DFT results

| formula | case | method | remark | TS4 Gibbs energy ΔG referenced to the separate reactants at 25 °C (Si–N bond rupture) [kJ mol⁻¹] | Gibbs energy ΔG of the post-reactive complex relative to the reactants at infinite separation (25 °C) [kJ mol⁻¹] |
|---|---|---|---|---|---|
| H3PO4-aided reaction of Si(OH)2F-NHSiH3 (SiN cluster model) with liquid water to break the Si-N bond | 3 extra explicit H2O, [etchant] = 1 M, associative pathway | r2SCAN-D4/SMD//B3LYP-D4 | this method missed its lab check | 11.6 | -31.4 |